| compound | symmetry | case | theory | remark | result |
|---|---|---|---|---|---|
| mercury zinc telluride HgZn2Te3 | C2221 | - | r2SCAN | - | calculated smallest direct gap 0.901 eV |
| calcium platinum nitride CaPtN | P4/mmm | - | PBEsol | - | volume 16 Å³ per atom |
| hafnium zirconium iridium arsenide Hf3ZrIr4As4 | P-43m | - | HSE06 | - | volume 19 Å³ per atom |
| ordered CaGa1.5Al0.5 | Cm | - | MACE-MPA-0 (machine-learned potential) | - | shear modulus (Hill average) 33.46 GPa; Young's modulus (Hill average) 80.70 GPa; Poisson's ratio (Hill average) 0.206; longitudinal speed of sound in a polycrystal 4.754 km/s; transverse speed of sound in a polycrystal 2.893 km/s; elastic Debye temperature 340.1 K |
| TaMoCuPt intermetallic | Pmmm | - | HSE06 | doubtful: it includes the strain energy of another functional's geometry | formation energy -0.2 eV per atom |
| BeSeTe4Zn4 | Imm2 | - | r2SCAN | - | static dielectric constant 10 |
| Rh5PtAu2Zn4 | I4/mmm | - | PBEsol | - | formation energy -0.2 eV per atom |
| ZnNi2Sb | Fm-3m | on the lattice of MgNi2Sb | r2SCAN | - | lowest optical phonon at the zone centre (negative if imaginary) 92.23 cm⁻¹ |